Computed values

Within r2SCAN+rVV10 shifted to the HSE06 gap, ErK₃Cl₆ (P2₁/c) (remark: 4f levels left out) is found to have an E_onset (direct absorption, α = 1/μm) of 6.85 eV, a computed absorption edge offset above E_g of 0.14 eV, an E_onset (direct absorption, α = 10/μm) of 6.99 eV, a coefficient of direct absorption for 589 nm light of 0.00 per μm and a η_max of an ideal 0.5 μm thick solar cell (direct transitions only) of 0.0 %.

Within r2SCAN shifted to the HSE06 gap with spin–orbit coupling, Pb2MgCl6 (P42/mnm) is found to have an E_onset (direct absorption, α = 1/μm) of 3.93 eV, a computed absorption edge offset above E_g of 0.10 eV, an E_onset (direct absorption, α = 10/μm) of 4.16 eV, a coefficient of direct absorption for 589 nm light of 0.00 per μm and a η_max of an ideal 0.5 μm thick solar cell (direct transitions only) of 0.1 %.

C₂₄H₂₈LiN₈S₄Sm (I4̄) was studied in r2SCAN+rVV10 shifted to the HSE06 gap (remark: 4f levels left out), where its E_onset (direct absorption, α = 1/μm) equals 3.58 eV, its computed absorption edge offset above E_g equals 0.24 eV, its E_onset (direct absorption, α = 10/μm) equals 3.95 eV, its coefficient of direct absorption for 589 nm light equals 0.00 per μm and its η_max of an ideal 0.5 μm thick solar cell (direct transitions only) equals 1.1 %.

Within r2SCAN shifted to the HSE06 gap, Bi₂AcTlO₆ (R3) is found to have an E_onset (direct absorption, α = 1/μm) of 3.31 eV, a computed absorption edge offset above E_g of 0.04 eV, an E_onset (direct absorption, α = 10/μm) of 3.34 eV, a coefficient of direct absorption for 589 nm light of 0.00 per μm and a η_max of an ideal 0.5 μm thick solar cell (direct transitions only) of 2.2 %.

Within r2SCAN shifted to the HSE06 gap, SrN₂O₆ (Fdd2) is found to have an E_onset (direct absorption, α = 1/μm) of 5.48 eV, a computed absorption edge offset above E_g of 0.08 eV, an E_onset (direct absorption, α = 10/μm) of 6.53 eV, a coefficient of direct absorption for 589 nm light of 0.00 per μm and a η_max of an ideal 0.5 μm thick solar cell (direct transitions only) of 0.0 %.

Within r2SCAN shifted to the HSE06 gap, Ba2SiO4 (P21/m) is found to have an E_onset (direct absorption, α = 1/μm) of 6.53 eV, a computed absorption edge offset above E_g of 0.41 eV, an E_onset (direct absorption, α = 10/μm) of 6.91 eV, a coefficient of direct absorption for 589 nm light of 0.00 per μm and a η_max of an ideal 0.5 μm thick solar cell (direct transitions only) of 0.0 %.

YNaKCl₅ (C2/c) was studied in r2SCAN+rVV10 shifted to the HSE06 gap, where its E_onset (direct absorption, α = 1/μm) equals 6.38 eV, its computed absorption edge offset above E_g equals 0.15 eV, its E_onset (direct absorption, α = 10/μm) equals 6.58 eV, its coefficient of direct absorption for 589 nm light equals 0.00 per μm and its η_max of an ideal 0.5 μm thick solar cell (direct transitions only) equals 0.0 %.

Within r2SCAN+rVV10 shifted to the HSE06 gap, CeRbS₂ (R3̄m) is found to have an E_onset (direct absorption, α = 1/μm) of 3.00 eV, a computed absorption edge offset above E_g of 0.03 eV, an E_onset (direct absorption, α = 10/μm) of 5.40 eV, a coefficient of direct absorption for 589 nm light of 0.00 per μm and a η_max of an ideal 0.5 μm thick solar cell (direct transitions only) of 4.1 %.

YGdH₂Br₄ (P6̄m2) was studied in r2SCAN+rVV10 shifted to the HSE06 gap, where its E_onset (direct absorption, α = 1/μm) equals 4.80 eV, its computed absorption edge offset above E_g equals 0.20 eV, its E_onset (direct absorption, α = 10/μm) equals 5.49 eV, its coefficient of direct absorption for 589 nm light equals 0.00 per μm and its η_max of an ideal 0.5 μm thick solar cell (direct transitions only) equals 0.0 %.

Within r2SCAN shifted to the HSE06 gap, MnMg₅S₆ (C2/m) is found to have an E_onset (direct absorption, α = 1/μm) of 3.69 eV, a computed absorption edge offset above E_g of 0.24 eV, an E_onset (direct absorption, α = 10/μm) of 4.54 eV, a coefficient of direct absorption for 589 nm light of 0.00 per μm and a η_max of an ideal 0.5 μm thick solar cell (direct transitions only) of 0.6 %.

CdLiNa₂Br₅ (Cmc2₁) was studied in r2SCAN+rVV10 shifted to the HSE06 gap, where its E_onset (direct absorption, α = 1/μm) equals 4.41 eV, its computed absorption edge offset above E_g equals 0.28 eV, its E_onset (direct absorption, α = 10/μm) equals 4.97 eV, its coefficient of direct absorption for 589 nm light equals 0.00 per μm and its η_max of an ideal 0.5 μm thick solar cell (direct transitions only) equals 0.0 %.

TaFeO₄ (Pnc2) was studied in r2SCAN+U shifted to the HSE06 gap, where its E_onset (direct absorption, α = 1/μm) equals 3.83 eV, its computed absorption edge offset above E_g equals 0.08 eV, its E_onset (direct absorption, α = 10/μm) equals 4.01 eV, its coefficient of direct absorption for 589 nm light equals 0.00 per μm and its η_max of an ideal 0.5 μm thick solar cell (direct transitions only) equals 0.2 %.